Calculated properties

compound; space group; method; result
orthorhombic YbNiGa2; Cmcm, No. 63; r2SCAN; "elastic constant C44 37.5 GPa; elastic constant C55 80.3 GPa; elastic constant C66 29.1 GPa"
triclinic AgPtF6; P-1, No. 2; r2SCAN; "elastic constant C24 -8.8 GPa; elastic constant C25 -5.7 GPa; elastic constant C26 -6.8 GPa; elastic constant C34 1.7 GPa; elastic constant C35 -6.4 GPa; elastic constant C36 -2.7 GPa"
Sr2CoGe2O7; P-421m; r2SCAN+U; "elastic constant C11 131 GPa; elastic constant C12 74.2 GPa; elastic constant C13 53.8 GPa; elastic constant C33 139 GPa; elastic constant C44 30.4 GPa; elastic constant C66 44.1 GPa"
MoRh6Zn; P4/mmm; r2SCAN; "elastic constant C11 385 GPa; elastic constant C12 188 GPa; elastic constant C13 200 GPa; elastic constant C33 357 GPa; elastic constant C44 154 GPa; elastic constant C66 173 GPa"
triclinic C6H9Br2IN2; P-1, No. 2; r2SCAN+rVV10; "elastic constant C45 0.6 GPa; elastic constant C46 2.6 GPa; elastic constant C56 -0.2 GPa"
orthorhombic Ba3Mg4Sn4; Immm, No. 71; r2SCAN; "elastic constant C44 28.8 GPa; elastic constant C55 31.1 GPa; elastic constant C66 37.4 GPa"
zinc-blende BeS; F-43m; r2SCAN; "elastic constant C11 165 GPa; elastic constant C12 63.8 GPa; elastic constant C44 87.2 GPa"
tetragonal La2NiPdC; P4/mmm, No. 123; r2SCAN; "elastic constant C11 167 GPa; elastic constant C12 57.5 GPa; elastic constant C13 47.2 GPa; elastic constant C33 251 GPa; elastic constant C44 18.6 GPa; elastic constant C66 37.4 GPa"
Zr2Ni4InAl; P-3m1; r2SCAN; "elastic constant C11 252 GPa; elastic constant C12 117 GPa; elastic constant C13 107 GPa; elastic constant C33 229 GPa; elastic constant C44 56.7 GPa; elastic constant C14 2.9 GPa"
orthorhombic La2Ga3Al5; Ibam, No. 72; r2SCAN; "elastic constant C44 21.6 GPa; elastic constant C55 35.5 GPa; elastic constant C66 37.6 GPa"
VN3S2Cl2; P-1; r2SCAN+rVV10; "elastic constant C45 0.1 GPa; elastic constant C46 -1.8 GPa; elastic constant C56 -0.1 GPa"
triclinic C16H18O6; P-1, No. 2; r2SCAN+rVV10; "elastic constant C24 -1.5 GPa; elastic constant C25 -0.4 GPa; elastic constant C26 -0.9 GPa; elastic constant C34 1.6 GPa; elastic constant C35 -10.2 GPa; elastic constant C36 -3.3 GPa"
orthorhombic CaMgSnO4; Imma, No. 74; r2SCAN; "elastic constant C44 66.1 GPa; elastic constant C55 62.0 GPa; elastic constant C66 19.7 GPa"
rhombohedral NiIrF6; R-3, No. 148; r2SCAN+U; "elastic constant C11 73.3 GPa; elastic constant C12 10.1 GPa; elastic constant C13 40.3 GPa; elastic constant C33 98.8 GPa; elastic constant C44 49.7 GPa; elastic constant C14 -22.4 GPa"
monoclinic KUO2(NO3)3; C2/c, No. 15; r2SCAN; "elastic constant C11 31.8 GPa; elastic constant C12 9.3 GPa; elastic constant C13 10.3 GPa; elastic constant C22 15.9 GPa; elastic constant C23 13.0 GPa; elastic constant C33 25.7 GPa"
monoclinic Sr6SeS5; C2/m, No. 12; r2SCAN+rVV10; "elastic constant C44 44.0 GPa; elastic constant C55 44.0 GPa; elastic constant C66 35.2 GPa; elastic constant C15 -12.4 GPa; elastic constant C25 12.3 GPa; elastic constant C35 0.0 GPa"
orthorhombic Zr6NbZn5; Immm, No. 71; r2SCAN; "elastic constant C44 60.8 GPa; elastic constant C55 18.0 GPa; elastic constant C66 50.3 GPa"
trigonal Ca4Bi2O9; P-3c1, No. 165; r2SCAN; "elastic constant C11 195 GPa; elastic constant C12 96.9 GPa; elastic constant C13 67.7 GPa; elastic constant C33 154 GPa; elastic constant C44 50.6 GPa; elastic constant C14 5.0 GPa"
monoclinic Ca2GaVO6; P2_1/c, No. 14; r2SCAN; "elastic constant C44 125 GPa; elastic constant C55 113 GPa; elastic constant C66 88.9 GPa; elastic constant C15 -1.4 GPa; elastic constant C25 1.6 GPa; elastic constant C35 -3.1 GPa"
Zr8C4O; P-4m2; r2SCAN; "elastic constant C11 360 GPa; elastic constant C12 89.8 GPa; elastic constant C13 88.5 GPa; elastic constant C33 268 GPa; elastic constant C44 102 GPa; elastic constant C66 91.1 GPa"
orthorhombic Ba6AsS4; Cmcm, No. 63; r2SCAN+rVV10; "elastic constant C44 14.7 GPa; elastic constant C55 20.5 GPa; elastic constant C66 31.3 GPa"
orthorhombic WCrP2; Pmc2_1, No. 26; r2SCAN; "elastic constant C44 169 GPa; elastic constant C55 164 GPa; elastic constant C66 105 GPa"
ZrFeIr; Imma; r2SCAN; "elastic constant C11 294 GPa; elastic constant C12 114 GPa; elastic constant C13 169 GPa; elastic constant C22 373 GPa; elastic constant C23 115 GPa; elastic constant C33 316 GPa"
monoclinic C7H16NPSi; P2_1/m, No. 11; r2SCAN+rVV10; "elastic constant C44 3.4 GPa; elastic constant C55 7.8 GPa; elastic constant C66 3.0 GPa; elastic constant C15 1.4 GPa; elastic constant C25 0.2 GPa; elastic constant C35 -1.8 GPa"